Within MS2, NaSbSr (F-43m) (same cell size and shape as NaSrAs) is found to have a calculated electronic band gap of 1.8 eV.

Within optB88-vdW, AgIn2Sn (Cm) is found to have a calculated electronic band gap of 0.0 eV.

Within DD-r2SCANH, HgMg2Te5Zn2 (R3m) (+4.5% shear deformation between [0001] and [11-20]) is found to have a calculated electronic band gap of 1.7 eV.

Within HSE06 hybrid DFT, wolframite indium tantalate (P2/c) is found to have a calculated electronic band gap of 5.3 eV.

Within DFT (PBEsol), Al2NP (P-4m2) (-2.4% [100] uniaxial strain) is found to have a calculated electronic band gap of 0.0 eV.

HgPbS2 (C2/m) was studied in HSE06 hybrid DFT, where its calculated electronic band gap equals 0.5 eV.

Within HSE06 hybrid DFT, Ge8PbSi3 (P1) is found to have a calculated electronic band gap of 0.7 eV.

Within r2SCAN+rVV10, BaN4Sn2Sr (I-4) (+0.5% [110] uniaxial strain) is found to have a calculated electronic band gap of 1.7 eV.

Within HSE06 hybrid DFT, NbRu2Ge (Fm-3m) (on the lattice of HfRu2Ge) is found to have a calculated electronic band gap of 0.0 eV.

AlAs6BiIn6 (R3m) was studied in HISS, where its calculated electronic band gap equals 0.0 eV.

Within revPBE0, Ba2KO5Sb (Immm) is found to have a calculated electronic band gap of 5.0 eV.

Within LDA+SOC, tungstenite (tungsten disulphide) (P63/mmc) (+4.5% shear deformation between [0001] and [1-100]) is found to have a calculated electronic band gap of 1.0 eV. Measurements on unstrained WS2 (P63/mmc) find a band gap of 1.4 eV (indirect, bulk).

Within HSE06 hybrid DFT, KAuO2 (potassium aurate) (C2/m) is found to have a calculated electronic band gap of 3.0 eV.

Within DFT (PBEsol), Ti3Zn2Si (P4/mmm) (on the lattice of Ti3Zn2Ga) is found to have a calculated electronic band gap of 0.0 eV.

Ni2Te (Cmcm) ((010) in-plane biaxial strain of +1%) was studied in HSE12, where its calculated electronic band gap equals 0.0 eV.

LaNaTe2 (R-3m) was studied in rev-vdW-DF2, where its calculated electronic band gap equals 1.5 eV.

AgBaP (P-6m2) (-1.5% [0001] uniaxial strain) was studied in HSE06 hybrid DFT, where its calculated electronic band gap equals 0.7 eV.

Within r2SCAN meta-GGA, Sc2SeSi (R-3m) is found to have a calculated electronic band gap of 0.0 eV.

Within HSE06 hybrid DFT, Ga3Al2Sb5 (R3m) is found to have a calculated electronic band gap of 1.0 eV. Experiment gives Al0.4Ga0.6Sb (alloy, F-43m) a band gap of 1.16 eV (300 K, cast ingot, p-type 8.6e17 to 2.8e18 cm-3, optical).

Within HSE06 hybrid DFT, Ni3AgAu2In6 (R-3) is found to have a calculated electronic band gap of 0.0 eV.

AuSr2 (Pnnm) was studied in vdW-DF-C09, where its calculated electronic band gap equals 0.0 eV.

Within revPBE0, Sn2As2Te5 (P-3m1) (-1% biaxial strain in the (0001) plane) (remark: doubtful) is found to have a calculated electronic band gap of 0.8 eV.

Al2GeS (I-42d) was studied in HISS, where its calculated electronic band gap equals 2.0 eV.

Within DFT-LDA, FI2Y (P63/mmc) ((11-20) in-plane biaxial strain of +1.5%) is found to have a calculated electronic band gap of 2.4 eV.